Relaxed structures from a DFT study of the etch step (*O)SiF3 + HF(g) + NH3(g) → *OH + NH3(g) + SiF4(g) (HF breaking the last Si-O back bond, with NH3 as the proton's relay) on α-cristobalite SiO2(101) with 4.9 single silanols per nm²

They can include metastable forms, forms that only their symmetry keeps from distorting, and reference structures, such as a clean host or a free molecule. Many lattices were held, and may come from another functional. Learned potentials proposed many of the starting structures, and made any amorphous part.

A slab (3 F, 15 H, 64 O and 33 Si atoms), relaxed in r2SCAN+rVV10 with the first 40 atoms held:
115
Lattice="12.8567 0 0 -2.0524 12.6918 0 0 0 25" pbc="T T F"
H 7.08 2.814 6
H 3.353 5.987 6
H -0.375 9.16 6
H 8.755 12.333 6
H 1.73 0.184 6.474
H 10.859 3.357 6.474
H 7.132 6.53 6.474
H 3.405 9.703 6.474
O 5.86 1.102 7.332
O 2.133 4.275 7.332
O 11.262 7.448 7.332
O 7.535 10.621 7.332
Si 6.589 2.542 7.355
Si 2.862 5.715 7.355
Si -0.866 8.888 7.355
Si 8.264 12.061 7.355
Si 2.254 0.295 7.843
O 9.267 0.518 7.774
Si 11.383 3.467 7.843
O 5.539 3.691 7.774
Si 7.656 6.64 7.843
O 1.812 6.864 7.774
Si 3.929 9.813 7.843
O 10.941 10.037 7.774
O 0 2.816 7.898
O 9.129 5.989 7.898
O 5.402 9.162 7.898
O 1.675 12.335 7.898
Si 5.232 0.017 8.345
O 2.383 1.84 8.29
Si 1.505 3.19 8.345
O 11.512 5.013 8.29
Si 10.634 6.363 8.345
O 7.785 8.186 8.29
Si 6.907 9.536 8.345
O 4.058 11.358 8.29
O 7.806 2.577 8.414
O 4.078 5.75 8.414
O 0.351 8.923 8.414
O 9.481 12.096 8.414
Si 5.375 4.892 8.849
Si 1.65 8.065 8.847
Si 9.108 1.722 8.85
O 10.409 2.677 8.865
O 6.679 5.847 8.867
O 2.954 9.021 8.868
Si 10.778 11.237 8.85
O -0.772 12.189 8.867
O 5.263 0.646 9.831
O 1.528 3.833 9.825
O 10.689 6.997 9.825
O 6.909 10.165 9.836
O 5.159 4.308 10.339
O 1.452 7.478 10.337
O 10.561 10.648 10.338
O 8.932 1.153 10.352
O 9.238 5.341 11.249
Si 4.641 0.4 11.295
O 0.186 2.118 11.27
Si 0.913 3.564 11.292
Si 10.055 6.739 11.281
O 5.562 8.486 11.332
Si 6.325 9.913 11.317
O 1.832 11.662 11.296
O 9.044 7.951 11.619
O 3.614 1.585 11.657
O -0.132 4.738 11.662
O 5.298 11.099 11.712
Si 5.714 4.472 11.85
Si -1.734 10.819 11.847
Si 9.477 1.362 11.865
Si 1.981 7.65 11.854
O 7.188 3.834 11.978
O 3.453 7.001 12.023
O -0.262 10.162 11.966
O 10.94 0.718 12.054
O -1.592 12.375 12.245
O 9.584 2.919 12.273
Si 8.703 4.27 12.345
O 5.844 6.032 12.267
O 2.122 9.208 12.267
Si 1.255 10.57 12.337
O 5.832 0.437 12.393
Si 12.484 1.065 12.374
O 2.104 3.607 12.385
O 11.213 6.725 12.403
Si 4.98 7.393 12.369
O 7.527 9.95 12.394
O 8.442 0.581 12.834
Si 3.402 2.736 12.784
O 4.706 3.695 12.844
Si -0.313 5.884 12.802
O 0.958 6.886 12.835
Si 8.832 9.07 12.77
Si 5.112 12.302 12.769
O 10.126 10.035 12.852
O 8.875 4.864 13.845
O 1.405 11.262 13.804
O -0.242 1.692 13.862
O 5.16 8.056 13.85
H 8.738 5.805 14.009
H 0.648 1.828 14.213
O 3.047 2.089 14.228
O 8.58 8.315 14.19
O -0.429 5.265 14.287
O 4.896 11.683 14.259
H 11.754 4.595 14.441
H 7.691 8.416 14.547
H 3.64 1.429 14.603
H 4.627 7.706 14.569
H 1.224 10.719 14.577
F 5.115 0.311 15.602
Si 4.075 11.792 15.609
F 3.255 10.481 15.895
F 5.036 12.002 16.827

A slab (4 F, 19 H, 1 N, 64 O and 33 Si atoms), relaxed in r2SCAN+rVV10 with the first 40 atoms held:
121
Lattice="12.8567 0 0 -2.0524 12.6918 0 0 0 25" pbc="T T F"
H 7.08 2.814 6
H 3.353 5.987 6
H -0.375 9.16 6
H 8.755 12.333 6
H 1.73 0.184 6.474
H 10.859 3.357 6.474
H 7.132 6.53 6.474
H 3.405 9.703 6.474
O 5.86 1.102 7.332
O 2.133 4.275 7.332
O 11.262 7.448 7.332
O 7.535 10.621 7.332
Si 6.589 2.542 7.355
Si 2.862 5.715 7.355
Si -0.866 8.888 7.355
Si 8.264 12.061 7.355
Si 2.254 0.295 7.843
O 9.267 0.518 7.774
Si 11.383 3.467 7.843
O 5.539 3.691 7.774
Si 7.656 6.64 7.843
O 1.812 6.864 7.774
Si 3.929 9.813 7.843
O 10.941 10.037 7.774
O 0 2.816 7.898
O 9.129 5.989 7.898
O 5.402 9.162 7.898
O 1.675 12.335 7.898
Si 5.232 0.017 8.345
O 2.383 1.84 8.29
Si 1.505 3.19 8.345
O 11.512 5.013 8.29
Si 10.634 6.363 8.345
O 7.785 8.186 8.29
Si 6.907 9.536 8.345
O 4.058 11.358 8.29
O 7.806 2.577 8.414
O 4.078 5.75 8.414
O 0.351 8.923 8.414
O 9.481 12.096 8.414
Si 9.108 1.722 8.849
Si 5.37 4.89 8.845
Si 1.654 8.065 8.849
O 10.409 2.678 8.868
O 6.682 5.838 8.868
O 2.953 9.026 8.865
Si 10.779 11.237 8.851
O -0.773 12.191 8.867
O 5.27 0.654 9.828
O 1.52 3.834 9.827
O 10.658 6.988 9.826
O 6.945 10.17 9.837
O 5.099 4.286 10.314
O 1.488 7.473 10.34
O 10.569 10.663 10.346
O 8.944 1.148 10.354
Si 4.659 0.385 11.292
O 0.213 2.132 11.312
Si 0.95 3.577 11.311
Si 10.092 6.748 11.313
O 5.641 8.434 11.276
Si 6.376 9.87 11.318
O 1.836 11.658 11.274
O 9.351 5.312 11.381
O 3.634 1.562 11.682
O -0.081 4.742 11.73
O 9.054 7.924 11.674
O 5.324 11.039 11.721
O 7.207 3.759 11.77
Si 5.737 4.431 11.792
Si 2.063 7.654 11.845
Si 9.481 1.331 11.867
Si -1.716 10.818 11.853
O 3.538 7.027 12.001
O -0.243 10.164 11.957
O 10.957 0.715 12.072
O 5.915 5.981 12.197
O 2.162 9.217 12.245
O 9.574 2.876 12.334
Si 8.647 4.218 12.343
O 11.323 6.84 12.35
Si 1.279 10.563 12.323
O -1.573 12.377 12.27
O 5.862 0.397 12.377
Si 12.501 1.062 12.385
O 2.163 3.617 12.378
Si 5.078 7.355 12.354
O 7.552 9.912 12.427
O 8.465 0.525 12.838
Si 3.447 2.732 12.79
O 4.776 3.653 12.837
Si -0.257 5.948 12.804
O 1.064 6.876 12.838
Si 8.864 9.049 12.828
Si 5.128 12.246 12.765
O 10.147 10.041 12.86
O 1.429 11.248 13.795
O -0.233 1.692 13.893
O 8.459 4.706 13.86
O 5.206 7.942 13.858
H 0.676 1.804 14.209
O 3.06 2.109 14.24
H 6.092 7.996 14.237
O -0.558 5.367 14.28
H 9.031 5.386 14.319
O 8.566 8.379 14.269
O 4.896 11.65 14.262
H 3.651 1.453 14.628
H 9.152 7.692 14.64
H 1.399 10.66 14.556
H 11.508 5.816 14.688
H 9.758 3.174 14.834
H 11.406 3.414 14.891
F 10.035 6.097 15.217
N 10.527 3.519 15.414
H 10.34 4.56 15.548
F 5.173 0.378 15.578
Si 4.076 11.811 15.607
F 3.191 10.554 15.929
H 10.576 3.01 16.29
F 5.05 12.014 16.819

A slab (3 F, 15 H, 64 O and 33 Si atoms), relaxed in r2SCAN+rVV10 with the first 40 atoms held:
115
Lattice="12.8567 0 0 -2.0524 12.6918 0 0 0 25" pbc="T T F"
H 7.08 2.814 6
H 3.353 5.987 6
H -0.375 9.16 6
H 8.755 12.333 6
H 1.73 0.184 6.474
H 10.859 3.357 6.474
H 7.132 6.53 6.474
H 3.405 9.703 6.474
O 5.86 1.102 7.332
O 2.133 4.275 7.332
O 11.262 7.448 7.332
O 7.535 10.621 7.332
Si 6.589 2.542 7.355
Si 2.862 5.715 7.355
Si -0.866 8.888 7.355
Si 8.264 12.061 7.355
Si 2.254 0.295 7.843
O 9.267 0.518 7.774
Si 11.383 3.467 7.843
O 5.539 3.691 7.774
Si 7.656 6.64 7.843
O 1.812 6.864 7.774
Si 3.929 9.813 7.843
O 10.941 10.037 7.774
O 0 2.816 7.898
O 9.129 5.989 7.898
O 5.402 9.162 7.898
O 1.675 12.335 7.898
Si 5.232 0.017 8.345
O 2.383 1.84 8.29
Si 1.505 3.19 8.345
O 11.512 5.013 8.29
Si 10.634 6.363 8.345
O 7.785 8.186 8.29
Si 6.907 9.536 8.345
O 4.058 11.358 8.29
O 7.806 2.577 8.414
O 4.078 5.75 8.414
O 0.351 8.923 8.414
O 9.481 12.096 8.414
Si 9.109 1.722 8.849
O 10.41 2.677 8.865
Si 5.379 4.892 8.852
O 6.68 5.85 8.865
Si 1.65 8.064 8.853
O 2.952 9.022 8.868
Si 10.778 11.237 8.85
O -0.772 12.189 8.868
O 5.241 0.636 9.837
O 1.541 3.834 9.823
O 10.675 7.018 9.816
O 6.897 10.175 9.832
O 5.2 4.3 10.345
O 1.452 7.483 10.347
O 10.547 10.659 10.34
O 8.94 1.149 10.351
O 0.146 2.125 11.233
O 9.212 5.344 11.198
Si 4.601 0.417 11.3
Si 0.887 3.565 11.268
Si 10.002 6.758 11.252
O 5.475 8.531 11.3
Si 6.275 9.936 11.301
O 1.767 11.692 11.328
O 3.594 1.628 11.644
O -0.162 4.746 11.607
O 8.982 7.958 11.594
O 5.275 11.149 11.691
Si 9.455 1.383 11.87
Si 5.699 4.525 11.871
Si 1.943 7.658 11.882
Si 11.073 10.83 11.861
O -0.315 10.179 12.007
O 10.916 0.753 12.118
O 7.17 3.906 12.111
O 3.416 7.041 12.092
O 9.575 2.95 12.237
O 5.821 6.093 12.223
Si 8.712 4.31 12.348
O 2.053 9.219 12.292
O -1.633 12.388 12.262
O 5.79 0.46 12.401
Si 12.471 1.091 12.372
O 2.045 3.613 12.397
O 11.161 6.757 12.381
Si 4.95 7.445 12.392
O 7.466 9.957 12.393
Si 1.204 10.589 12.37
Si -0.386 5.881 12.744
O 8.399 0.63 12.835
Si 3.374 2.772 12.776
O 4.656 3.754 12.839
O 0.896 6.864 12.829
Si 8.766 9.068 12.756
O 10.05 10.051 12.843
Si 5.079 12.333 12.767
O -0.156 1.77 13.835
O 8.931 5.012 13.804
O 1.364 11.268 13.841
O 5.087 8.045 13.89
H 0.746 1.716 14.185
O 3.025 2.115 14.22
H 9.833 4.965 14.154
O -0.758 5.177 14.166
H 5.98 8.183 14.23
O 8.428 8.338 14.168
H 8.711 7.421 14.275
O 4.869 11.706 14.254
H -0.356 4.323 14.363
H 3.654 1.503 14.62
H 1.376 10.68 14.602
F 5.17 0.444 15.587
Si 4.076 11.88 15.617
F 3.189 10.625 15.949
F 5.063 12.08 16.815

A slab (4 F, 19 H, 1 N, 64 O and 33 Si atoms), relaxed in r2SCAN+rVV10 with the first 40 atoms held:
121
Lattice="12.8567 0 0 -2.0524 12.6918 0 0 0 25" pbc="T T F"
H 7.08 2.814 6
H 3.353 5.987 6
H -0.375 9.16 6
H 8.755 12.333 6
H 1.73 0.184 6.474
H 10.859 3.357 6.474
H 7.132 6.53 6.474
H 3.405 9.703 6.474
O 5.86 1.102 7.332
O 2.133 4.275 7.332
O 11.262 7.448 7.332
O 7.535 10.621 7.332
Si 6.589 2.542 7.355
Si 2.862 5.715 7.355
Si -0.866 8.888 7.355
Si 8.264 12.061 7.355
Si 2.254 0.295 7.843
O 9.267 0.518 7.774
Si 11.383 3.467 7.843
O 5.539 3.691 7.774
Si 7.656 6.64 7.843
O 1.812 6.864 7.774
Si 3.929 9.813 7.843
O 10.941 10.037 7.774
O 0 2.816 7.898
O 9.129 5.989 7.898
O 5.402 9.162 7.898
O 1.675 12.335 7.898
Si 5.232 0.017 8.345
O 2.383 1.84 8.29
Si 1.505 3.19 8.345
O 11.512 5.013 8.29
Si 10.634 6.363 8.345
O 7.785 8.186 8.29
Si 6.907 9.536 8.345
O 4.058 11.358 8.29
O 7.806 2.577 8.414
O 4.078 5.75 8.414
O 0.351 8.923 8.414
O 9.481 12.096 8.414
Si 9.108 1.723 8.847
Si 1.648 8.063 8.85
Si 10.779 11.236 8.848
O 10.411 2.675 8.868
Si 5.377 4.895 8.856
O 6.683 5.846 8.863
O 2.952 9.022 8.867
O -0.773 12.191 8.868
O 5.25 0.651 9.829
O 1.517 3.822 9.831
O 10.705 7.005 9.816
O 6.918 10.168 9.833
O 1.434 7.47 10.332
O 10.565 10.643 10.336
O 8.934 1.16 10.357
O 5.182 4.34 10.36
Si 4.614 0.44 11.292
O 0.137 2.182 11.336
Si 0.901 3.612 11.307
O 9.238 5.377 11.255
Si 10.058 6.775 11.267
Si 6.324 9.927 11.312
O 1.786 11.716 11.331
O 5.557 8.514 11.358
O 3.613 1.647 11.643
O 9.059 8.008 11.56
O -0.123 4.809 11.653
O 5.307 11.142 11.666
Si 1.992 7.661 11.841
Si -1.739 10.841 11.843
Si 9.468 1.391 11.866
Si 5.71 4.541 11.882
O 7.185 3.898 12.038
O 3.458 7.013 11.971
O -0.275 10.183 11.995
O 10.917 0.725 12.113
O 2.126 9.233 12.206
O -1.6 12.406 12.207
O 9.569 2.945 12.274
O 5.84 6.091 12.309
Si 1.254 10.578 12.349
O 5.825 0.48 12.374
Si 12.472 1.083 12.401
O 2.089 3.644 12.401
Si 8.711 4.316 12.363
O 11.21 6.792 12.393
Si 4.949 7.446 12.432
O 7.531 9.987 12.391
Si 8.83 9.073 12.749
Si 5.089 12.323 12.733
Si 3.398 2.783 12.787
Si -0.321 5.948 12.801
O 0.964 6.925 12.844
O 8.445 0.587 12.85
O 4.696 3.741 12.858
O 10.089 10.105 12.861
O 1.43 11.207 13.842
O 12.589 1.604 13.931
O 8.963 4.912 13.854
O 4.892 8.044 13.914
H 8.71 5.827 14.041
O 8.608 8.271 14.132
O 3.044 2.106 14.219
O 4.899 11.685 14.213
H 0.607 1.853 14.257
O -0.504 5.313 14.274
H 7.561 12.168 14.258
H 5.57 8.589 14.366
H 11.479 4.959 14.478
H 3.654 1.467 14.603
H 1.446 10.585 14.576
H 7.872 8.618 14.699
H 8.905 11.339 14.723
N 7.949 11.572 14.991
H 7.29 10.582 15.124
F 6.667 9.518 15.271
Si 4.152 11.737 15.61
F 5.202 0.263 15.674
F 3.335 10.435 15.912
H 7.973 12.1 15.858
F 5.202 11.948 16.758

A slab (4 F, 19 H, 1 N, 64 O and 33 Si atoms), relaxed in r2SCAN+rVV10 with the first 40 atoms held:
121
Lattice="12.8567 0 0 -2.0524 12.6918 0 0 0 25" pbc="T T F"
H 7.08 2.814 6
H 3.353 5.987 6
H -0.375 9.16 6
H 8.755 12.333 6
H 1.73 0.184 6.474
H 10.859 3.357 6.474
H 7.132 6.53 6.474
H 3.405 9.703 6.474
O 5.86 1.102 7.332
O 2.133 4.275 7.332
O 11.262 7.448 7.332
O 7.535 10.621 7.332
Si 6.589 2.542 7.355
Si 2.862 5.715 7.355
Si -0.866 8.888 7.355
Si 8.264 12.061 7.355
Si 2.254 0.295 7.843
O 9.267 0.518 7.774
Si 11.383 3.467 7.843
O 5.539 3.691 7.774
Si 7.656 6.64 7.843
O 1.812 6.864 7.774
Si 3.929 9.813 7.843
O 10.941 10.037 7.774
O 0 2.816 7.898
O 9.129 5.989 7.898
O 5.402 9.162 7.898
O 1.675 12.335 7.898
Si 5.232 0.017 8.345
O 2.383 1.84 8.29
Si 1.505 3.19 8.345
O 11.512 5.013 8.29
Si 10.634 6.363 8.345
O 7.785 8.186 8.29
Si 6.907 9.536 8.345
O 4.058 11.358 8.29
O 7.806 2.577 8.414
O 4.078 5.75 8.414
O 0.351 8.923 8.414
O 9.481 12.096 8.414
Si 9.108 1.723 8.847
Si 1.648 8.063 8.849
Si 10.779 11.236 8.849
O 10.411 2.674 8.867
Si 5.377 4.895 8.856
O 6.683 5.846 8.863
O 2.952 9.021 8.867
O -0.773 12.191 8.868
O 5.251 0.651 9.829
O 1.519 3.824 9.831
O 10.704 7.006 9.815
O 6.918 10.167 9.833
O 1.431 7.468 10.33
O 10.568 10.643 10.336
O 8.931 1.16 10.357
O 5.183 4.339 10.36
Si 4.617 0.438 11.292
O 0.14 2.182 11.333
Si 0.903 3.612 11.306
O 9.24 5.378 11.254
Si 10.059 6.776 11.267
Si 6.324 9.925 11.312
O 1.79 11.713 11.328
O 5.557 8.512 11.358
O 3.614 1.643 11.645
O 9.06 8.008 11.565
O -0.121 4.807 11.655
O 5.308 11.141 11.666
Si 1.993 7.657 11.838
Si -1.736 10.842 11.844
Si 9.47 1.39 11.864
Si 5.712 4.539 11.882
O 7.188 3.897 12.038
O 3.459 7.008 11.963
O -0.271 10.186 12
O 10.919 0.725 12.105
O 2.129 9.229 12.201
O -1.597 12.408 12.207
O 9.571 2.944 12.272
O 5.841 6.09 12.31
Si 1.259 10.576 12.348
O 5.828 0.479 12.375
Si 12.472 1.083 12.397
O 2.092 3.642 12.4
Si 8.714 4.315 12.362
O 11.213 6.792 12.391
Si 4.948 7.443 12.43
O 7.53 9.987 12.392
Si 5.092 12.322 12.732
Si 3.401 2.781 12.787
Si -0.319 5.948 12.801
O 0.967 6.924 12.844
Si 8.831 9.076 12.752
O 8.449 0.586 12.852
O 4.7 3.738 12.857
O 10.09 10.108 12.861
O 1.447 11.201 13.841
O 12.584 1.608 13.927
O 8.967 4.91 13.853
O 4.881 8.042 13.911
H 8.71 5.824 14.041
O 8.608 8.278 14.137
O 3.047 2.107 14.22
O 4.906 11.685 14.214
H 0.602 1.858 14.255
O -0.503 5.315 14.275
H 7.517 12.174 14.297
H 5.558 8.581 14.372
H 11.48 4.96 14.477
H 3.657 1.468 14.605
H 1.488 10.573 14.57
H 7.865 8.619 14.7
H 8.874 11.359 14.756
N 7.914 11.573 15.022
H 7.271 10.58 15.138
F 6.651 9.5 15.275
Si 4.16 11.718 15.611
F 5.214 0.245 15.697
F 3.342 10.414 15.897
H 7.925 12.088 15.898
F 5.215 11.911 16.759

A slab (3 F, 15 H, 64 O and 33 Si atoms), relaxed in r2SCAN+rVV10 with the first 40 atoms held:
115
Lattice="12.8567 0 0 -2.0524 12.6918 0 0 0 25" pbc="T T F"
H 7.08 2.814 6
H 3.353 5.987 6
H -0.375 9.16 6
H 8.755 12.333 6
H 1.73 0.184 6.474
H 10.859 3.357 6.474
H 7.132 6.53 6.474
H 3.405 9.703 6.474
O 5.86 1.102 7.332
O 2.133 4.275 7.332
O 11.262 7.448 7.332
O 7.535 10.621 7.332
Si 6.589 2.542 7.355
Si 2.862 5.715 7.355
Si -0.866 8.888 7.355
Si 8.264 12.061 7.355
Si 2.254 0.295 7.843
O 9.267 0.518 7.774
Si 11.383 3.467 7.843
O 5.539 3.691 7.774
Si 7.656 6.64 7.843
O 1.812 6.864 7.774
Si 3.929 9.813 7.843
O 10.941 10.037 7.774
O 0 2.816 7.898
O 9.129 5.989 7.898
O 5.402 9.162 7.898
O 1.675 12.335 7.898
Si 5.232 0.017 8.345
O 2.383 1.84 8.29
Si 1.505 3.19 8.345
O 11.512 5.013 8.29
Si 10.634 6.363 8.345
O 7.785 8.186 8.29
Si 6.907 9.536 8.345
O 4.058 11.358 8.29
O 7.806 2.577 8.414
O 4.078 5.75 8.414
O 0.351 8.923 8.414
O 9.481 12.096 8.414
Si 9.108 1.721 8.85
Si 5.377 4.892 8.85
Si 1.651 8.064 8.849
Si 10.778 11.237 8.847
O 10.409 2.678 8.866
O 6.681 5.847 8.866
O 2.953 9.022 8.867
O -0.773 12.19 8.868
O 5.26 0.647 9.831
O 1.522 3.833 9.826
O 10.673 7.006 9.823
O 6.92 10.169 9.835
O 8.935 1.146 10.35
O 5.172 4.305 10.34
O 1.456 7.475 10.339
O 10.561 10.642 10.333
O 9.253 5.321 11.245
Si 4.636 0.408 11.296
O 0.172 2.14 11.289
Si 0.912 3.579 11.298
Si 10.048 6.73 11.278
O 5.551 8.472 11.287
Si 6.316 9.895 11.304
O 1.805 11.682 11.297
O 9.007 7.917 11.638
O 3.625 1.606 11.66
O -0.125 4.76 11.669
O 5.296 11.084 11.708
Si -1.725 10.83 11.834
Si 9.48 1.342 11.863
Si 5.724 4.481 11.851
Si 1.993 7.655 11.855
O 7.196 3.834 11.994
O 3.463 7.011 12.02
O -0.263 10.161 11.968
O 10.943 0.699 12.055
O 5.871 6.042 12.249
O 2.13 9.219 12.247
O -1.58 12.385 12.223
O 9.593 2.9 12.273
Si 8.718 4.251 12.343
Si 1.257 10.573 12.338
O 5.833 0.427 12.388
Si 12.484 1.066 12.378
O 2.107 3.621 12.384
O 11.214 6.75 12.391
Si 4.989 7.394 12.367
O 7.509 9.912 12.399
O 8.442 0.563 12.83
Si 3.407 2.756 12.788
O 4.711 3.713 12.847
Si -0.314 5.912 12.803
O 0.962 6.902 12.838
Si 8.841 9.069 12.754
O 10.115 10.058 12.838
Si 5.109 12.286 12.765
O 8.927 4.851 13.84
O 1.406 11.244 13.813
O -0.249 1.656 13.88
O 5.072 8.006 13.867
H 8.662 5.76 14.018
H 0.637 1.827 14.224
O 3.047 2.11 14.23
O 8.605 8.307 14.184
O -0.474 5.308 14.291
H 5.947 8.121 14.254
O 4.89 11.666 14.255
H 11.598 4.778 14.464
H 3.658 1.478 14.626
H 1.43 10.654 14.572
H 8.999 8.692 14.97
F 5.203 0.416 15.587
Si 4.095 11.843 15.614
F 3.197 10.593 15.936
F 5.085 12.017 16.814
